## Ga7P6As (R3m, #160)
PBE results
lattice parameter a: 3.918 Å
lattice parameter c: 67.17 Å
D_calc: 4.178 g/cm3
mean nearest-neighbor separation: 2.389 Å

## CuCNSe (R3m, #160)
MACE-MPA-0 (machine-learned potential) results
remark: without LO-TO splitting
ω_max(Γ): 2205 cm^-1